Crystal, Symmetry, Method, Cohesive energy from auxiliary-field quantum Monte Carlo [eV/atom], Ratio of the correlation contribution to the total cohesive energy [%], experiment
GeTe2, I-42d, AFQMC on cohesion (with the RPA's size correction), 2.955, 61, -
Li2AgF3, P-3m1, AFQMC on cohesion (with the RPA's size correction), 3.89, 31, -
monoclinic AuAsO4, "C2/c, monoclinic", AFQMC on cohesion (with the RPA's size correction), 3.70, 64, -
rhombohedral CaAl2As2O7, "R32, rhombohedral", AFQMC on cohesion (with the RPA's size correction), 5.39, 36.6, -
CdCl2-type MgCl2, -, AFQMC on cohesion (with the RPA's size correction), 3.649, 25, "cohesive energy 245.69 kcal/mol (single crystal, 0 K)"
trigonal PbMg2F6, "P-31m, trigonal", AFQMC on cohesion (with the RPA's size correction), 4.673, 27, -
orthorhombic MgSiAsP, "I2_12_12_1, orthorhombic", AFQMC on cohesion (with the RPA's size correction), 3.65, 44, -
Li2BaSe2, I4/mmm, AFQMC on cohesion (with the RPA's size correction), 3.878, 30, -
Sr3Sc2O6, I4/mmm, AFQMC on cohesion (with the RPA's size correction), 6.00, 33, -
orthorhombic PbGa2Br4, "Cmmm, orthorhombic", AFQMC on cohesion (with the RPA's size correction), 2.86, 44.2, -
trigonal BaZnO2, "P3_121, trigonal", AFQMC on cohesion (with the RPA's size correction), 4.468, 40, -
trigonal LiAsTeO6, "P-31c, trigonal", AFQMC on cohesion (with the RPA's size correction), 4.02, 59, -